Within DD-PBE0 on HSE06 geometries, Mn on Ga's site next to Si on Ga's site in wurtzite GaN in P63mc (charge +1, spin 2, about Cs symmetry, nucleus: Ga with 4 N at 1.93 to 1.95 Å, 3.23 Å from the atom with the most spin, mean of 2 alike) (remark: the isotropic part lacks core polarization) is found to have a Fermi contact term for ⁶⁹Ga of 15.0 MHz and a b(⁶⁹Ga) (axial hf term, A∥ = a + 2b) of 1.07 MHz.